Computed values

According to B2GP-PLYP-D3(BJ)//ωB97X-D3(BJ), the appearance of Cl⁺ from gaseous Si2HCl5 under electron impact (co-products: SiCl3SiHCl + 2 e⁻) (parent molecule: pentachlorodisilane) (remark: not checked against measurements) has a thermochemical onset at 0 K of 17.42 eV. According to B3LYP-D4/C-PCM, the intermediate in the aqueous cleavage of the Si-C bond of SiF3-CH3 (a cluster model of a low-k organosilicate) by HF (4 further explicit waters, etchant at 1 mol/L, associative path; at this point: adduct) has a r(Si–C_leaving) of 1.857 Å.